Calculated properties

Ti2MgP2Cl2 (#8) | PET-OMat-S (machine-learned potential) (remark: without LO-TO splitting) | highest phonon wavenumber at q = 0 (without LO–TO splitting) 364 cm⁻¹